DFT results

## Sn2Ga2In3 (C2/m, no. 12)
r2SCAN results
volume-normalised absorption cross-section of a small spherical particle in water over 400–700 nm: 5.3 μm²/μm³
volume-normalised absorption cross-section of a small spherical particle in water over 700–1350 nm: 1.6 μm²/μm³

## PtNi3Y4 (Pm, no. 6)
r2SCAN results
volume-normalised absorption cross-section of a small spherical particle in water over 400–700 nm: 17 μm²/μm³
volume-normalised absorption cross-section of a small spherical particle in water over 700–1350 nm: 5.1 μm²/μm³

## PdGaSn (Pnma)
r2SCAN results
volume-normalised absorption cross-section of a small spherical particle in water over 400–700 nm: 13 μm²/μm³
volume-normalised absorption cross-section of a small spherical particle in water over 700–1350 nm: 4.2 μm²/μm³

## InAgMg2 (P4/mmm, no. 123)
r2SCAN results
volume-normalised absorption cross-section of a small spherical particle in water over 400–700 nm: 8.6 μm²/μm³
volume-normalised absorption cross-section of a small spherical particle in water over 700–1350 nm: 1.5 μm²/μm³